First-principles data

Compound & Case & Theory & Remark & Result \\
\hline
indium zinc oxide (amorphous, 2 In per 1 Zn) & O atom (bonded to 3 In and 1 Zn; 3.10 Å from the defect) at an O vacancy holding one H (charge +1; as H on metal; the missing O was bonded to 3 In; nearest metals In at 2.1 Å, In at 2.2 Å, In at 2.5 Å, Zn at 3.1 Å and Zn at 3.1 Å) & HSE06 on r2SCAN geometries & such values missed their lab check; a learned potential made the glass & quadrupole coupling C_Q of ¹⁷O 5.33 MHz \\
amorphous phase of In-Ga-Zn-O with 2:3:1 cation stoichiometry & O atom (bonded to 2 In and 2 Ga; 2.44 Å from the defect) at an O vacancy holding one H (charge +1; as H on metal; the missing O was bonded to 2 In and 2 Ga; nearest metals Ga at 1.9 Å, Ga at 2.4 Å, In at 2.4 Å, In at 2.8 Å and In at 3.4 Å) & LAK on r2SCAN geometries & such values missed their lab check; a learned potential made the glass & quadrupole coupling C_Q of ¹⁷O 3.11 MHz \\
amorphous phase of In-Ga-Zn-O with 1:2:1 cation stoichiometry & O atom (bonded to 2 In, 1 Ga and 1 Zn at 1.85 to 2.33 Å), undefected host, quenched structure no. 8 & r2SCAN meta-GGA & such values missed their lab check; a learned potential made the glass; the sign means little, as η is near 1 & quadrupole coupling C_Q of ¹⁷O -2.05 MHz; field-gradient asymmetry η 0.95 \\
indium gallium oxide (amorphous, 1 In per 5 Ga) & O atom (bonded to 1 In and 2 Ga; 3.93 Å from the defect) at an O vacancy holding two H (charge 0; as two H on metals; the missing O was bonded to 1 In and 2 Ga; nearest metals Ga at 1.6 Å, Ga at 2.1 Å, In at 2.4 Å, Ga at 3.2 Å and Ga at 3.6 Å) & LAK on r2SCAN geometries & such values missed their lab check; a learned potential made the glass & quadrupole coupling C_Q of ¹⁷O 4.89 MHz \\
indium gallium oxide (amorphous, 2 In per 1 Ga) & O atom (bonded to 3 In; 1.84 Å from the defect) at interstitial H (charge +1; as a hydroxyl; nearest metals In at 2.5 Å, In at 2.6 Å, In at 2.7 Å, In at 2.7 Å and Ga at 3.2 Å) & r2SCAN meta-GGA & such values missed their lab check; a learned potential made the glass & quadrupole coupling C_Q of ¹⁷O 4.28 MHz; field-gradient asymmetry η 0.54 \\
amorphous phase of In-Ga-Zn-O with 5:1:3 cation stoichiometry & O atom (bonded to 1 In, 1 Ga and 2 Zn; to 1 Ga and 2 Zn without the defect; 2.73 Å from the defect) at an O vacancy holding one H (charge +1; as H on metal; the missing O was bonded to 2 In and 2 Zn; nearest metals In at 1.9 Å, Zn at 2.0 Å, Zn at 2.4 Å, In at 2.6 Å and Ga at 3.5 Å) & HSE06 on r2SCAN geometries & such values missed their lab check; a learned potential made the glass & quadrupole coupling C_Q of ¹⁷O 2.56 MHz \\
amorphous phase of In-Ga-Zn-O with 3:1:1 cation stoichiometry & O atom (bonded to 4 In; 2.47 Å from the defect) at an O vacancy holding one H (charge -1; as H on metal; the missing O was bonded to 3 In and 1 Ga; nearest metals Ga at 1.6 Å, In at 1.8 Å, In at 2.3 Å, In at 2.7 Å and In at 3.4 Å) & r2SCAN meta-GGA & such values missed their lab check; a learned potential made the glass; metals trap two of the electrons, and in HSE06 such forms are almost never as stable as charge +1 & quadrupole coupling C_Q of ¹⁷O 2.81 MHz; field-gradient asymmetry η 0.34 \\
gallium zinc oxide (amorphous, 2 Ga per 1 Zn) & O atom (bonded to 2 Ga and 1 Zn; 2.94 Å from the defect) at interstitial H (charge -1; as H on metal; nearest metals Ga at 1.5 Å, Ga at 3.3 Å, Zn at 3.3 Å, Ga at 3.3 Å and Ga at 3.4 Å) & HSE06 on r2SCAN geometries & such values missed their lab check; a learned potential made the glass; usually not the lowest form at this charge; includes a lasting rearrangement of the glass & quadrupole coupling C_Q of ¹⁷O 5.85 MHz \\